Calculated properties

Task: estimate the LAK on r2SCAN geometries result for an O atom (bonded to 2 Ga and 1 Zn; 3.00 Å from the defect) at an O vacancy with one H 4.1 Å away (charge -1; as H on metal; the missing O was bonded to 2 Ga and 1 Zn; the metals nearest to the vacant site are Zn at 1.3 Å, Ga at 1.4 Å, Ga at 2.5 Å, Ga at 3.3 Å and Ga at 3.7 Å) in a-Ga-Zn-O (cation ratio Ga:Zn = 2:1) (remark: such values missed their lab check; a learned potential made the glass; metals trap two of the electrons; includes a lasting rearrangement of the glass).
Answer: quadrupole coupling C_Q of ¹⁷O 4.52 MHz

Q: What does LAK on r2SCAN geometries give for an O atom (bonded to 3 In and 1 Zn at 1.99 to 2.17 Å) in amorphous In-Ga-Zn oxide (In:Ga:Zn = 2:1:2) (defect-free, quenched sample 5) (remark: such values missed their lab check; a learned potential made the glass)?
A: The quadrupole coupling C_Q of ¹⁷O is -1.83 MHz.

Q: What does r²SCAN give for an O atom (bonded to 2 In, 1 Ga and 1 Zn; 3.13 Å from the defect) at an O vacancy holding two H (charge 0; as two H on metals; the missing O was bonded to 1 In and 2 Ga; nearest metals Ga at 2.0 Å, Ga at 2.2 Å, In at 2.7 Å, In at 3.4 Å and In at 3.6 Å) in amorphous phase of In-Ga-Zn-O with 3:1:1 cation stoichiometry (remark: such values missed their lab check; a learned potential made the glass)?
A: The quadrupole coupling C_Q of ¹⁷O is 2.60 MHz and the field-gradient asymmetry η is 0.58.

Q: What does HSE06 on r2SCAN geometries give for an O atom (bonded to 2 Ga and 1 Zn; 3.09 Å from the defect) at an O vacancy (charge 0; the missing O was bonded to 3 Ga; nearest metals Ga at 2.2 Å, Ga at 2.3 Å, Ga at 2.3 Å, Zn at 2.8 Å and Ga at 3.1 Å) in amorphous phase of In-Ga-Zn-O with 1:4:1 cation stoichiometry (remark: such values missed their lab check; a learned potential made the glass; includes a lasting rearrangement of the glass)?
A: The quadrupole coupling C_Q of ¹⁷O is -5.36 MHz.